r2SCAN+D3(BJ) gives cubic CSe2 [Pa-3] a bulk modulus K of 7 GPa.
MACE-MPA-0 (machine-learned potential) predicts that CuSnZn2O4 [Pmm2] has a bulk modulus K of 65 GPa.
PET-MAD-S 1.6 (machine-learned potential) predicts that CsK3Cl8F4 [I4/mmm] has a bulk modulus K of 22 GPa.
PET-OMat-S (machine-learned potential) predicts that orthorhombic Ca2Pt2Hg [Immm] (on the lattice of Ca2Pt2Zn) has a bulk modulus K of 106 GPa.
DFT (r2SCAN) gives tetragonal Ba5AgZn4 [P4/mmm] a bulk modulus K of 23 GPa.
PET-OMat-S (machine-learned potential) gives orthorhombic La3LuCu4Sn2 [Amm2] a bulk modulus K of 61 GPa.
r2SCAN+rVV10 predicts that monoclinic MgSn2Cl6 [C2/m] has a bulk modulus K of 19 GPa.
PET-OMat-S (machine-learned potential) gives monoclinic Cr3W6Mo2 [C2/m] a bulk modulus K of 261 GPa.
DFT (LDA) predicts that monoclinic ordered Sn0.5Ge0.5 [P2_1] has a bulk modulus K of 51 GPa.
DFT (r2SCAN) predicts that tetragonal Sr2PdH4 [I4/mmm] (on the lattice of Ca2PdH4) has a bulk modulus K of 83 GPa.
DFT (LDA) gives CsBaP [P4/nmm] a bulk modulus K of 18 GPa.
MACE-MPA-0 (machine-learned potential) gives cubic Mn4Rh4CuIr3Si4 [P-43m] a bulk modulus K of 210 GPa.
PET-OMat-S (machine-learned potential) gives Nb2CoZn [P4/mmm] a bulk modulus K of 143 GPa.
PET-MAD-S 1.6 (machine-learned potential) predicts that Cs2KPb2Cl8 [P-1] has a bulk modulus K of 9 GPa.
DFT-PBEsol gives tetragonal Ni5Mn2Sb [I4/mmm] a bulk modulus K of 187 GPa.
SevenNet-0 (machine-learned potential) predicts that orthorhombic Rb2PdF3Cl [Amm2] (on the lattice of K2PdF3Cl) has a bulk modulus K of 30 GPa.